{"formula": "tetragonal Hf4ZrN4", "sg": "I4/m", "case": "-0.5% biaxial strain in the (001) plane", "xc": "hybrid DFT (HSE06)", "remark": "doubtful: the average over energy may be far from the value at the Fermi level itself, and can even change the other way", "N(E) within ~0.2 eV of EF [states/eV per atom]": 0.344}
{"formula": "tetragonal Ba3W2N6", "sg": "I4/mmm", "xc": "PET-MAD-S 1.6 (machine-learned potential)", "softest optical mode frequency at q = 0 (negative if unstable) [cm^-1]": -198.2}
{"formula": "rhombohedral Sc4RhAu2Ga", "sg": "R-3m", "case": "at 6 GPa", "xc": "DFT (LDA)", "N(E) within ~0.2 eV of EF [states/eV per atom]": 0.655}
{"formula": "tetragonal Rb2SBr4", "sg": "I4/mmm", "xc": "HSEsol", "electron effective mass m* [mₑ]": 0.62}
{"formula": "Mg4Pb", "sg": "P-3m1", "xc": "DFT-PBEsol", "remark": "without LO-TO splitting", "highest phonon wavenumber at q = 0 (without LO–TO splitting) [cm^-1]": 250}
{"formula": "orthorhombic SrHfS3", "sg": "Cmcm", "xc": "DFT (r2SCAN)", "harmonic mean of the directional hole effective masses [mₑ]": 0.883}
{"formula": "Hf4AuHgC2", "sg": "P-6m2", "xc": "MS-B86bl", "mean atomic volume [Å3/atom]": 16.6}
{"formula": "rhombohedral Cs6BiSbSe6", "sg": "R3m", "xc": "DFT (r2SCAN)", "energy at which optical absorption first reaches 10 per micrometre [eV]": 2.770, "reflectance at 589 nm [%]": 17.51, "n(589 nm)": 2.439, "absorption index k at 589 nm": 0.003, "n(193 nm)": 1.843, "absorption index k at 193 nm": 1.329}
{"formula": "tetragonal CoCu3", "sg": "I4/mmm", "xc": "hybrid DFT (HSE06)", "remark": "doubtful: it includes the strain energy of another functional's geometry", "ΔEf [eV per atom]": 0.05}
{"formula": "tetragonal Y4LuP5", "sg": "I4/m", "case": "+1% biaxial strain in the (001) plane", "xc": "DFT (r2SCAN)", "mean atomic volume [Å3/atom]": 23.0}
{"formula": "monoclinic Ru2CuAl6", "sg": "C2/m", "case": "C2/m order", "xc": "MACE-MPA-0 (machine-learned potential)", "mean atomic volume [Å3/atom]": 16.8}
{"formula": "cubic NaAg2AlF6", "sg": "Fm-3m", "xc": "PET-MAD-S 1.6 (machine-learned potential)", "G_Hill [GPa]": 26.53, "E_VRH [GPa]": 70.64, "C11 [GPa]": 130.5, "C12 [GPa]": 39.38, "C44 [GPa]": 18.18, "ν_VRH": 0.331}
{"formula": "tetragonal CuNiPt6", "sg": "I4/mmm", "xc": "EAM (force field)", "remark": "without LO-TO splitting", "highest phonon wavenumber at q = 0 (without LO–TO splitting) [cm^-1]": 223}
{"formula": "C4H4I2HgN2", "sg": "C2/c", "xc": "r2SCAN+D3(BJ)", "electron effective mass m* [mₑ]": 0.70}
{"formula": "BiNS2F6", "sg": "Cmmm", "xc": "HLE17", "calculated band gap [eV]": 2.29}
{"formula": "monoclinic C16H24Cl4CuN2", "sg": "C2", "xc": "r2SCAN+D3(BJ)", "ΔEf [eV per atom]": -0.27}
{"formula": "monoclinic RuRhFe2P4", "sg": "Pm", "xc": "DFT-PBEsol", "ΔEf [eV per atom]": -0.73}
{"formula": "tetragonal CdSnTe2", "sg": "P4/mmm", "xc": "DFT-PBEsol", "N(E) within ~0.2 eV of EF [states/eV per atom]": 0.225, "average Fermi velocity [10⁵ m/s]": 6.814}
{"formula": "cubic NbMnPtAl", "sg": "F-43m", "xc": "MACE-MPA-0 (machine-learned potential)", "mean atomic volume [Å3/atom]": 14.8}
{"formula": "VRu3", "sg": "I4/mmm", "xc": "RPA@PBEsol", "remark": "doubtful: it includes the strain energy of another functional's geometry", "ΔEf [eV per atom]": -0.07}
{"formula": "monoclinic Cu2CdSiS3Te", "sg": "Cm", "xc": "hybrid DFT (HSE06)", "ΔEf [eV per atom]": -0.53}
{"formula": "rhombohedral ZrTiPd2Si2", "sg": "R3m", "xc": "hybrid DFT (HSE06)", "calculated band gap [eV]": 1.10}
{"formula": "trigonal Co3CuSn4", "sg": "P3m1", "xc": "optB86b-vdW", "N(E) within ~0.2 eV of EF [states/eV per atom]": 1.079, "spin polarization around the Fermi energy [%]": -48.06, "largest single-site spin moment (m_max) [Bohr magnetons]": 1.622}
{"formula": "CaH2F4", "sg": "Fddd", "xc": "DFT-PBEsol", "calculated band gap [eV]": 7.68}